Simulation summary

r2SCAN run on CuAg3Au2 (No. 12) finished: density = 13.14 g/cm³, energy above competing phases = 42 meV/atom, cohesive energy = 3.23 eV/atom, states at Fermi level = 0.26 per eV per atom
r2SCAN run on CaWO4 (P2/c) finished: density = 6.27 g/cm³, energy above competing phases = 33 meV/atom, cohesive energy = 6.41 eV/atom; vs measured: CaWO4 (I41/a): density = 6.06 g/cm³ (phosphor)
r2SCAN run on Th2CAs (R-3m) finished: density = 9.90 g/cm³, energy above competing phases = 6 meV/atom, cohesive energy = 6.60 eV/atom, states at Fermi level = 0.45 per eV per atom
r2SCAN run on Zr3Ti3W4Te3Se13S4 (No. 143) finished: density = 6.03 g/cm³, energy above competing phases = 44 meV/atom, cohesive energy = 4.87 eV/atom, states at Fermi level = 0.15 per eV per atom